formula	case	theory	remark	result
pristine (110) facet of Mo	ordered monolayer of the amine C12H27N (R-NH2 → RNH2*, R = dodecyl), 4.09 × 10¹⁴ molecules/cm², 2 per cell	BEEF-vdW on rev-vdW-DF2 geometries	not checked against measurements	grafting energy per molecule from the vapour onto the ungrafted surface (favourable when negative) -1.37 eV; surface work function prior to functionalisation 4.80 eV
clean alpha-Al₂O₃ (0001)	ordered monolayer of the thiol C11H22S (R-SH → RS* + H*, R = undec-10-enyl, H* on a surface anion), 2.56 × 10¹⁴ molecules/cm², 1 per cell	rev-vdW-DF2	not checked against measurements	grafting energy per molecule from the vapour onto the ungrafted surface (favourable when negative) -2.30 eV; area-normalised energy of reaction between the uncoated substrate and the vapour (negative when exothermic) -5.9 eV/nm²
pristine (111) facet of Cu	ordered monolayer of the carboxylic acid C12H24O2 (R-COOH → RCOO* + ½ H2, R = undecyl), 3.64 × 10¹⁴ molecules/cm², 1 per cell	r2SCAN+rVV10 on rev-vdW-DF2 geometries	not checked against measurements	grafting energy per molecule from the vapour onto the ungrafted surface (favourable when negative) -1.64 eV; surface work function prior to functionalisation 4.95 eV
pristine (110) facet of W	ordered monolayer of the carboxylic acid C19H38O2 (R-COOH → RCOO* + ½ H2, R = octadecyl), 3.54 × 10¹⁴ molecules/cm², 1 per cell	BEEF-vdW on rev-vdW-DF2 geometries	not checked against measurements; a carboxylate has bent over, and binds through its carbon too	grafting energy per molecule from the vapour onto the ungrafted surface (favourable when negative) -2.87 eV